{"compound": "Ti5BSb3", "space_group": "P63/mcm", "method": "r2SCAN meta-GGA", "colour CIELAB (L*)": 75, "colour CIELAB (a*)": 4, "colour CIELAB (b*)": 2, "colour CIELAB (C*)": 4}
{"compound": "LuMn2Si2", "space_group": "I4/mmm", "method": "r2SCAN meta-GGA", "volume [Å³ per atom]": 15}
{"compound": "iron tetrachloride", "space_group": "Cmmm", "method": "r2SCAN+U+rVV10", "nearest neighbours (Fe–Cl) [Å]": 2.28}
{"compound": "K2CrF5", "space_group": "Pnma", "method": "r2SCAN+U", "electrons per atom (filled shells, K 3p)": 6.0, "band centre from the valence band top (filled shells, K 3p) [eV]": -11.38, "electrons per atom (filled shells, Cr 3d)": 3.9, "band centre from the valence band top (filled shells, Cr 3d) [eV]": -1.99, "electrons per atom (filled shells, F 2p)": 5.7, "band centre from the valence band top (filled shells, F 2p) [eV]": -3.37}
{"compound": "Fr2Rb3H5", "space_group": "C2/m", "method": "r2SCAN+rVV10", "electrons per atom (filled shells, Rb 4p)": 6.0, "band centre from the valence band top (filled shells, Rb 4p) [eV]": -10.71, "electrons per atom (filled shells, H 1s)": 1.6, "band centre from the valence band top (filled shells, H 1s) [eV]": -0.56}
{"compound": "KHgBrF2", "space_group": "P21/m", "method": "r2SCAN+rVV10", "mean Bader charge (K) [e]": 0.87, "mean Bader charge (Hg) [e]": 1.08, "mean Bader charge (Br) [e]": -0.45, "mean Bader charge (F) [e]": -0.75}
{"compound": "lithium perrhenate", "space_group": "P-1", "lab value": "density = 4.81 g/cm³", "method": "r2SCAN meta-GGA", "shear modulus [GPa]": 16.9, "Young's modulus [GPa]": 42.5, "Poisson ratio": 0.26, "density [g/cm³]": 4.95, "hydrostatic bulk modulus [GPa]": 28.2, "universal anisotropy index": 0.34}
{"compound": "SrYPt10", "space_group": "Pmmm", "method": "r2SCAN meta-GGA", "mean Bader basin volume (Sr) [Å³]": 16.9, "mean Bader basin volume (Y) [Å³]": 15.0, "mean Bader basin volume (Pt) [Å³]": 18.8}
{"compound": "Ti3NbIr", "space_group": "P-1", "method": "r2SCAN meta-GGA", "mean Bader charge (Ti) [e]": 0.92, "mean Bader charge (Nb) [e]": -0.31, "mean Bader charge (Ir) [e]": -2.44}
{"compound": "BaAgSeF", "space_group": "P4/nmm", "method": "r2SCAN meta-GGA", "bulk modulus [GPa]": 53}
{"compound": "Sr3Ag2Al7", "space_group": "R-3m", "method": "r2SCAN meta-GGA", "reflectance (450 nm) [%]": 58, "reflectance (550 nm) [%]": 60, "reflectance (633 nm) [%]": 61, "reflectance (650 nm) [%]": 62}
{"compound": "Rb3AcPu2S6", "space_group": "C2/m", "method": "r2SCAN+rVV10", "volume [Å³ per atom]": 30}
{"compound": "Ho4Sb3", "space_group": "I-43d", "method": "r2SCAN+rVV10", "shear modulus [GPa]": 35.7, "Young's modulus [GPa]": 92.6, "Poisson ratio": 0.30, "density [g/cm³]": 9.12, "hydrostatic bulk modulus [GPa]": 76.4, "universal anisotropy index": 0.25}
{"compound": "Ge3AsP2", "space_group": "C2/m", "method": "r2SCAN+rVV10", "electron effective mass [electron masses]": 0.43}
{"compound": "TaNb3", "space_group": "Fm-3m", "method": "r2SCAN meta-GGA", "volume [Å³ per atom]": 18}
{"compound": "Ag6(PF6)F6", "space_group": "R-3", "method": "r2SCAN meta-GGA", "site moments (Ag) [μB]": 0.11}